Calculated properties

Task: estimate the DFT (PBE) result for Si2GeO6 in C222 (-2.4% biaxial strain in the (001) plane, other dimensions held).
Answer: CBM effective mass 0.55 m₀